DFT results

formula & symmetry & system & theory & remark & result & experiment \\
\hline
BaCaMg & I4mm, #107 & - & DFT (r2SCAN) & - & mean atomic volume 42.5 Å³/atom & - \\
α′-FeCo & - & - & phonons alone in PBEsol, with the spins held in order, at 300 K & - & phonon contribution to the electrical resistivity at 300 K 2.37 μΩ cm; phonon-limited electron MFP at 300 K 60.9 nm & FeCo (phase not stated): resistivity 7 μΩ cm (298 K) \\
MgTiV(PO$_{4}$)$_{3}$ & R3c, #161 & temperature: 300 & Boltzmann equation in the hybrid HSE06 & without scattering by spins & average lattice thermal conductivity at 300 K from the Boltzmann transport equation (HSE06) 3.54 W/mK; LTC in the most thermally resistive direction at 300 K from the phonon Boltzmann equation at the HSE06 level 3.19 W/mK; max-to-min anisotropy ratio of the phonon thermal conductivity at 300 K from HSE06 BTE calculations 1.17 & - \\
Gd$_{3}$YO$_{6}$ & Ia-3, #206 & - & hybrid DFT (HSE06) & - & computed minimum direct energy gap 5.32 eV; bandgap calculated with spin–orbit coupling (SOC) 5.25 eV & - \\